Computed values

- Zr3NiIr2ZnIn2 in Amm2: r2SCAN Zr-4d N(EF) per eV per Zr atom 0.78, Ni-3d N(EF) per eV per Ni atom 0.56, Ir-5d N(EF) per eV per Ir atom 0.43, Zn-3d N(EF) per eV per Zn atom 0.011, In-5s N(EF) per eV per In atom 0.027, In-5p N(EF) per eV per In atom 0.51
- V2BaP2 in I4/mmm: r2SCAN Ba-5d N(EF) per eV per Ba atom 0.093, V-3d N(EF) per eV per V atom 0.16, P-3p N(EF) per eV per P atom 0.023
- Al4Mg3Ge2 in P-62m: r2SCAN Al-3p N(EF) per eV per Al atom 0.28, Ge-4s N(EF) per eV per Ge atom 0.069, Ge-4p N(EF) per eV per Ge atom 0.26
- HfZn in Pm-3m: r2SCAN Hf-5d N(EF) per eV per Hf atom 0.38, Zn-3d N(EF) per eV per Zn atom 0.007
- Mn3RbSb5 in P6/mmm: r2SCAN+rVV10 Mn-3d N(EF) per eV per Mn atom 0.51, Sb-5s N(EF) per eV per Sb atom 0.019, Sb-5p N(EF) per eV per Sb atom 0.36
- CoNi2Se6 in C2/m: r2SCAN+rVV10 Ni-3d N(EF) per eV per Ni atom 0.15, Co-3d N(EF) per eV per Co atom 0.37, Se-4p N(EF) per eV per Se atom 0.32
- GaMg2Ca3 in Cmmm: r2SCAN Ca-3d N(EF) per eV per Ca atom 0.57, Ga-4s N(EF) per eV per Ga atom 0.026, Ga-4p N(EF) per eV per Ga atom 0.73
- Ni9ZrHf2 in P4/mmm: r2SCAN Hf-5d N(EF) per eV per Hf atom 0.13, Zr-4d N(EF) per eV per Zr atom 0.15, Ni-3d N(EF) per eV per Ni atom 0.081
- In5NiCa in P4/mmm: r2SCAN Ca-3d N(EF) per eV per Ca atom 0.29, Ni-3d N(EF) per eV per Ni atom 0.43, In-5s N(EF) per eV per In atom 0.080, In-5p N(EF) per eV per In atom 0.26
- Yb2GeSe4 in P21/m: r2SCAN+rVV10 Yb-5d N(EF) per eV per Yb atom 0.012, Yb-4f N(EF) per eV per Yb atom 2.59, Ge-4s N(EF) per eV per Ge atom 0.019, Ge-4p N(EF) per eV per Ge atom 0.005, Se-4p N(EF) per eV per Se atom 0.020
- PdNTe in P21/c: r2SCAN+rVV10 Pd-4d N(EF) per eV per Pd atom 0.27, N-2p N(EF) per eV per N atom 0.005, Te-5s N(EF) per eV per Te atom 0.020, Te-5p N(EF) per eV per Te atom 0.39
- CuRuLa2 in Amm2: r2SCAN La-5d N(EF) per eV per La atom 0.71, La-4f N(EF) per eV per La atom 0.075, Ru-4d N(EF) per eV per Ru atom 0.47, Cu-3d N(EF) per eV per Cu atom 0.057
- TlNa3F7 in Cm: r2SCAN Tl-6s N(EF) per eV per Tl atom 0.001, Tl-6p N(EF) per eV per Tl atom 0.002, F-2p N(EF) per eV per F atom 0.10
- AlTi4N2 in Cmcm: r2SCAN Ti-3d N(EF) per eV per Ti atom 0.72, Al-3p N(EF) per eV per Al atom 0.13, N-2p N(EF) per eV per N atom 0.045
- Ba4Ag in Fdd2: r2SCAN Ba-5d N(EF) per eV per Ba atom 0.77, Ag-4d N(EF) per eV per Ag atom 0.025
- ZnIr5Hf4 in P4/mmm: r2SCAN Hf-5d N(EF) per eV per Hf atom 0.44, Ir-5d N(EF) per eV per Ir atom 0.48, Zn-3d N(EF) per eV per Zn atom 0.007
- Ga2AuCuCa in I-4m2: r2SCAN Ca-3d N(EF) per eV per Ca atom 0.42, Cu-3d N(EF) per eV per Cu atom 0.13, Au-5d N(EF) per eV per Au atom 0.12, Ga-4s N(EF) per eV per Ga atom 0.059, Ga-4p N(EF) per eV per Ga atom 0.54
- Ga3FeZr3Ge2 in P-62m: r2SCAN Zr-4d N(EF) per eV per Zr atom 0.98, Fe-3d N(EF) per eV per Fe atom 0.76, Ga-4s N(EF) per eV per Ga atom 0.021, Ga-4p N(EF) per eV per Ga atom 0.17, Ge-4s N(EF) per eV per Ge atom 0.017, Ge-4p N(EF) per eV per Ge atom 0.10
- Ga5Pd4Y2 in Fmmm: r2SCAN Y-4d N(EF) per eV per Y atom 0.43, Pd-4d N(EF) per eV per Pd atom 0.15, Ga-4s N(EF) per eV per Ga atom 0.025, Ga-4p N(EF) per eV per Ga atom 0.24
- Ga4InPt3Gd2 in Cmc21: r2SCAN Ga-4p N(EF) per eV per Ga atom 0.37
- Cr3Ta2Si in P63/mmc: r2SCAN Ta-5d N(EF) per eV per Ta atom 0.29, Cr-3d N(EF) per eV per Cr atom 0.33, Si-3p N(EF) per eV per Si atom 0.092
- Be3Pt4Nb in P4/mmm: r2SCAN Nb-4d N(EF) per eV per Nb atom 0.85, Pt-5d N(EF) per eV per Pt atom 0.21
- Sc3Ni2B2N3 in I4/mmm: r2SCAN Ni-3d N(EF) per eV per Ni atom 0.56, Sc-3d N(EF) per eV per Sc atom 0.33, B-2p N(EF) per eV per B atom 0.21, N-2p N(EF) per eV per N atom 0.066
- La5Al5Sn in P-6m2: r2SCAN La-5d N(EF) per eV per La atom 1.07, La-4f N(EF) per eV per La atom 0.10, Al-3p N(EF) per eV per Al atom 0.29, Sn-5s N(EF) per eV per Sn atom 0.034, Sn-5p N(EF) per eV per Sn atom 0.13